Computed values

When a (021)-oriented surface of monoclinic Cs1 F5 O2 W1 (C2, No. 5) is calculated with r2SCAN+rVV10, the surface energy γ is 0.2 J/m^2.

We ran Boltzmann transport with scattering in proportion to the density of states (r2SCAN's bands fitted to HSE06's, with spin-orbit coupling) on monoclinic K2 S7 Sb4 (C2/c, No. 15) and found that its S (n-type, 10²¹ cm⁻³, 600 K, 1/τ ∝ DOS) is -10 μV/K and its Seebeck coefficient α with DOS-proportional scattering at a p-type doping level of 10²¹ cm⁻³ and 600 K is 109 μV/K.

When BiIrS (P213) is calculated with HSE06, the computed minimum direct energy gap is 1.77 eV and the computed electronic band gap Eg with SOC included is 1.23 eV.

When tetragonal As4 Ga2 Mg1 Sn1 (I4̄, No. 82) (wavelength: 670, thickness: 2500, diameter: 30, bias: 5, gap: HSE06, bands: semilocal) is calculated with HSE06, with r2SCAN's spin-orbit correction, the computed photodiode Eg is 0.88 eV.